Formula, Space group, System, Theory, Result
rhombohedral SrCaSn2O6, #148, -, r²SCAN, volume 14.0 Å³/atom
cubic CuIn2S4, #227, -, r²SCAN, bulk modulus 79 GPa
orthorhombic CaLaAlSi2, #62, -, GGA-PBEsol, volume 21.9 Å³/atom
Si10C9, C222, -, r²SCAN, shear modulus 170 GPa; Young's modulus 402 GPa
HfNbAs, Pnma, -, r²SCAN, shear modulus 93 GPa; Young's modulus 236 GPa
monoclinic BaPbLa2Ga2O8, #4, -, HSE06, theoretical band gap 4.72 eV
weberite-type Y3TaO7, #20, -, Boltzmann equation in the hybrid HSE06, "share of the lattice thermal conductivity that is tunnelling between modes at 300 K by the Boltzmann equation in HSE06 22.43 %; ratio of the lattice thermal conductivity in HSE06 at 300 K in the best direction to that in the worst 1.5; lattice thermal conductivity in HSE06 at 300 K in the worst direction 2.46 W/(m K); mean width of the phonons, as a share of their frequency, in HSE06 at 300 K 3.7 %; mean lattice thermal conductivity at 300 K by the Boltzmann equation in HSE06 2.88 W/(m K)"
tetragonal Hf2TcB2, #127, -, r²SCAN, density 12.24 g/cm³; energy above competing phases -24 meV/atom; cohesive energy 7.14 eV/atom; states at Fermi level 0.23 per eV per atom
cubic Y2NiRh(3 3 1) surface, #225, spin polarization neglected, r²SCAN, surface energy 1.31 J/m2
NaCrGe2O6, R-3, temperature: 300, "Boltzmann equation in PET-OMat, on a structure that the potential relaxed and DFT didn't", "mean lattice thermal conductivity at 300 K by the Boltzmann equation in a learned potential 7.15 W/(m K); lattice thermal conductivity in its best direction at 300 K by the Boltzmann equation in a learned potential 10.07 W/(m K); lattice thermal conductivity in its worst direction at 300 K by the Boltzmann equation in a learned potential 1.31 W/(m K); ratio of the best direction's lattice thermal conductivity to the worst's at 300 K by the Boltzmann equation in a learned potential 7.67; mean lattice thermal conductivity with one isotope of each element at 300 K by the Boltzmann equation in a learned potential 7.32 W/(m K); mean width of the phonons, as a share of their frequency, at 300 K by the Boltzmann equation in a learned potential 2.36 %"
rhombohedral Ge3W2O12, #167, -, r²SCAN, "highest vibration at Γ, without the longitudinal shift 1058 cm⁻¹; share of the strongest infrared line between 770 and 1250 cm⁻¹ in the strength of all 22 %; strength of the strongest infrared line between 770 and 1250 cm⁻¹ 5447 km/mol per formula unit; strength per volume of all the infrared lines between 770 and 1250 cm⁻¹ 27.66 km/mol per Å³; strongest infrared line between 770 and 1250 cm⁻¹ 775 cm⁻¹"
orthorhombic RhH3, #63, -, r2SCAN+rVV10, density 6.40 g/cm³; cohesive energy 3.17 eV/atom; states at Fermi level 0.164 per eV per atom